First-principles data

At the r2SCAN meta-GGA level, the Ag_Si defect (site 1 of 2) in coesite (SiO2) (#15) (1 in 8) shows a substitutional energy of 12.63 eV.
At the MACE-MPA-0 (machine-learned potential) level, a vanadium-for-tungsten substitution in trigonal WNbSe4 (#164) (1 in 6) (remark: doubtful: it includes the strain energy of another functional's geometry) shows a substitutional energy of -0.41 eV.
According to PET-OMAD-S (machine-learned potential), the K_Cs defect in cubic Rb3Cs (#225) (1 in 8) has a substitutional energy of 0.04 eV.
According to PET-MAD-S 1.6 (machine-learned potential), the Al_Zn defect (site 1 of 2) in monoclinic ZnMgO2 (#12) (1 in 9) has a substitutional energy of -2.15 eV.